crystal	system	theory	remark	result
isolated neutral Ru–Rh diatomic system	lowest-energy electronic solution found, vs. two non-interacting atoms	scalar-relativistic Hartree-Fock	not checked against measurements	interaction energy (1.3 Å apart) 44.03 eV; interaction energy (1.4 Å apart) 27.80 eV; interaction energy (1.5 Å apart) 18.36 eV; interaction energy (1.6 Å apart) 12.71 eV; interaction energy (1.8 Å apart) 6.094 eV; interaction energy (2 Å apart) 2.823 eV
an isolated pair of neutral He and V atoms	lowest electronic state found, relative to the separate atoms	scalar-relativistic ωB97M-V	not checked against measurements	interaction energy (0.25 Å apart) 729.8 eV; interaction energy (0.3 Å apart) 489.0 eV; interaction energy (0.35 Å apart) 336.4 eV; interaction energy (0.4 Å apart) 237.4 eV; interaction energy (0.45 Å apart) 172.0 eV; interaction energy (0.5 Å apart) 127.9 eV
isolated neutral Co–Sn diatomic system	lowest-energy electronic solution found, vs. two non-interacting atoms	scalar-relativistic PBE0	not checked against measurements	interaction energy (1.3 Å apart) 40.40 eV; interaction energy (1.4 Å apart) 25.81 eV; interaction energy (1.5 Å apart) 16.29 eV; interaction energy (1.6 Å apart) 9.768 eV; interaction energy (1.8 Å apart) 2.567 eV; interaction energy (2 Å apart) -0.419 eV
isolated neutral Ne–Ru diatomic system	lowest-energy electronic solution found, vs. two non-interacting atoms	scalar-relativistic PBE0	not checked against measurements	interaction energy (0.5 Å apart) 877.1 eV; interaction energy (0.6 Å apart) 476.2 eV; interaction energy (0.7 Å apart) 273.0 eV; interaction energy (0.8 Å apart) 167.0 eV; interaction energy (0.9 Å apart) 106.3 eV; interaction energy (1 Å apart) 68.76 eV
isolated neutral Rb–Tc diatomic system	lowest-energy electronic solution found, vs. two non-interacting atoms	scalar-relativistic ωB97M-V	not checked against measurements	interaction energy (0.8 Å apart) 486.6 eV; interaction energy (0.9 Å apart) 307.8 eV; interaction energy (1 Å apart) 195.4 eV; interaction energy (1.1 Å apart) 125.3 eV; interaction energy (1.2 Å apart) 81.04 eV; interaction energy (1.3 Å apart) 53.21 eV
isolated neutral B–Ir diatomic system	lowest-energy electronic solution found, vs. two non-interacting atoms	scalar-relativistic PBE0	not checked against measurements; lacks spin-orbit coupling, which matters here	interaction energy (0.7 Å apart) 192.6 eV; interaction energy (0.8 Å apart) 112.2 eV; interaction energy (0.9 Å apart) 64.44 eV; interaction energy (1 Å apart) 35.49 eV; interaction energy (1.1 Å apart) 18.31 eV; interaction energy (1.2 Å apart) 8.005 eV
isolated neutral Cu–Pt diatomic system	lowest-energy electronic solution found, vs. two non-interacting atoms	scalar-relativistic ωB97M-V	not checked against measurements	interaction energy (0.35 Å apart) 7919.8 eV; interaction energy (0.4 Å apart) 5374.3 eV; interaction energy (0.45 Å apart) 3778.0 eV; interaction energy (0.5 Å apart) 2718.4 eV; interaction energy (0.6 Å apart) 1433.6 eV; interaction energy (0.7 Å apart) 779.6 eV
an isolated pair of neutral K and Xe atoms	lowest electronic state found, relative to the separate atoms	scalar-relativistic ωB97M-V	not checked against measurements	interaction energy (0.6 Å apart) 1035.6 eV; interaction energy (0.7 Å apart) 628.1 eV; interaction energy (0.8 Å apart) 409.4 eV; interaction energy (0.9 Å apart) 279.1 eV; interaction energy (1 Å apart) 195.9 eV; interaction energy (1.1 Å apart) 138.9 eV